First-principles data

1. C diffusion along the Σ5 (001) twist grain boundary in fcc Rh: DFT (PBEsol) (remark: the same calculation in r2SCAN missed its lab check) Em(C_i) along [310] 1.41 eV